First-principles data

formula  symmetry  case  method  remark  result
Hf₂N₂S  P6₃/mmc  -  DFT (r2SCAN)  -  conduction-band effective mass 0.44 m_0
Sr₄LaZn  P4/mmm  -  WC  -  volume 38.2 A^3/atom
Sr₂PtSe  P4/mmm  -  RS-DDH  -  theoretical smallest valence-to-conduction band gap at the same k-point 1.837 eV
MnGa2S4  I-4  +3% biaxial strain in the (001) plane, other dimensions held  DFT (r2SCAN)  -  maximum atom-resolved spin moment 4.418 Bohr magnetons; total energy per atom referenced to zero strain 10.83 meV atom⁻¹; mean in-plane stress (negative in compression) 2.500 GPa
BiTeF  P63mc  +2% biaxial strain in the (0001) plane  hybrid DFT (HSE06)  -  theoretical band gap Eg 1.71 eV
La₂Hf₂O₇  C2/m  -  DFT (r2SCAN)  doubtful  hole effective mass (harmonic mean over directions) 1.820 m_0
ScRh₂Cu  P4/mmm  -  DFT-PBEsol  -  θD from the mean sound velocity 383.8 K
Cd₂HgZnTe₄  P3m1  +2.25% shear strain between [0001] and [11-20]  DFT-PBEsol  -  total energy per atom referenced to zero strain 0.653 meV atom⁻¹; shear stress component 0.284 GPa
CMn₂  P3̄m1  on the lattice of CV2  DFT (r2SCAN)  -  mean NN distance 1.998 angstrom; average nearest-neighbor distance at the 3-coordinate Mn site 1.998 angstrom
SrPt₂Hg₃  P6/mmm  -  hybrid DFT (HSE06)  without LO-TO splitting  highest Γ-point phonon frequency 163 cm^-1
Cs3Li3As2  R-3m  -  hybrid DFT (HSE06)  -  theoretical band gap Eg 1.66 eV
Y₂Ni₂In  Immm  -  DFT-PBEsol  -  electronic DOS in a window of about ±0.2 eV centered on the Fermi energy 0.737 states/eV per atom